Computed values

Calculations on sodium metaantimonate [Fd3̄m] with r²SCAN yield a static dielectric constant of 10.